* rutile (titanium dioxide), substitutional fluorine impurity at the oxygen site complexed with a substitutional aluminum impurity at the titanium site, charge -1, spin 1/2, about C1 symmetry, nucleus: Ti with 6 O at 1.92 to 2.00 Å, 3.57 Å from the atom with the most spin, mean of 2 alike: r2SCAN on HSE06 geometries (remark: hardly checked against measurements for such a metal; much of the isotropic part may be the PAW potential's error; the orbital term is left out, and may be large; in a test radical the isotropic part was over 25% off the all-electron value) isotropic part of the ⁴⁷Ti hyperfine tensor -1.50 MHz
* monoclinic HfO2 (P21/c), Sn on Hf's site next to Ti on Hf's site, charge -1, spin 1/2, about C1 symmetry, nucleus: Ti with 7 O at 2.02 to 2.28 Å, part of the defect and with the most spin: r2SCAN on HSE06 geometries (remark: transition-metal guests' couplings missed their lab check; much of the isotropic part may be the PAW potential's error; the orbital term is left out, and may be large; in a test radical the isotropic part was over 25% off the all-electron value) isotropic part of the ⁴⁷Ti hyperfine tensor 22.7 MHz